Simulation summary

formula	space group	method	result
orthorhombic Mg2ZnGa2	#38	r²SCAN	field gradient Vzz (Zn) 5.11 ×10²¹ V/m²; field gradient's asymmetry (Zn) 0.40; quadrupole coupling size (Zn) 15.1 MHz; highest NQR line (Zn) 4.39 MHz
Ba3Pt3Zn	C2/m	r²SCAN	field gradient Vzz (Zn) 2.81 ×10²¹ V/m²; field gradient's asymmetry (Zn) 0.57; quadrupole coupling size (Zn) 8.30 MHz; highest NQR line (Zn) 2.36 MHz
La4MgGa2	R-3m	r²SCAN	field gradient Vzz (Mg) -0.25 ×10²¹ V/m²; field gradient's asymmetry (Mg) 0.00; quadrupole coupling size (Mg) 1.20 MHz; highest NQR line (Mg) 0.359 MHz; field gradient Vzz (Ga) -0.91 ×10²¹ V/m²; field gradient's asymmetry (Ga) 0.00
C16H13N3O	Pc	r2SCAN+rVV10	field gradient Vzz (O) -12.6 ×10²¹ V/m²; field gradient's asymmetry (O) 0.82; quadrupole coupling size (O) 7.83 MHz; highest NQR line (O) 2.13 MHz
monoclinic Ca6Au2P	#14	r²SCAN	field gradient Vzz (P) 0.55 ×10²¹ V/m²; field gradient's asymmetry (P) 0.50
Rb6CuSi2O8	P-1	r2SCAN+U	field gradient Vzz (Cu) -3.43 ×10²¹ V/m²; field gradient's asymmetry (Cu) 0.66; quadrupole coupling size (Cu) 18.2 MHz; highest NQR line (Cu) 9.77 MHz; field gradient Vzz (Si) 2.71 ×10²¹ V/m²; field gradient's asymmetry (Si) 0.36
orthorhombic YbCl2	#61	r²SCAN	field gradient Vzz (Yb) 3.37 ×10²¹ V/m²; field gradient's asymmetry (Yb) 0.52
K2UZrS6	P21/c	r2SCAN+rVV10	field gradient Vzz (K) 0.64 ×10²¹ V/m²; field gradient's asymmetry (K) 0.79; quadrupole coupling size (K) 0.937 MHz; highest NQR line (K) 0.515 MHz; field gradient Vzz (Zr) 0.134 ×10²¹ V/m²; field gradient's asymmetry (Zr) 0.73